Simulation summary

HSE gives YCuTeS (space group P3m1) a theoretical band gap of 1.67 eV.

DD-r2SCANH with spin-orbit coupling gives monoclinic PaInO4 (space group P2/c) a theoretical band gap of 4.99 eV.

r²SCAN predicts that Ta3Pt4C (space group P63/m) has a theoretical band gap of 0.00 eV.

HSE predicts that trigonal B34O9S28 (space group P3) has a theoretical band gap of 3.57 eV.

r²SCAN predicts that orthorhombic GaIrOsMn5 (space group Pmm2) has a theoretical band gap of 0.00 eV.

HSE predicts that triclinic Nb2Sn4Hf2O13 (space group P1) has a theoretical band gap of 2.18 eV.

HSE gives orthorhombic BiPbRb (space group Pnma) a theoretical band gap of 1.10 eV.

HSE gives monoclinic InSbSe (space group Pm) a theoretical band gap of 1.36 eV.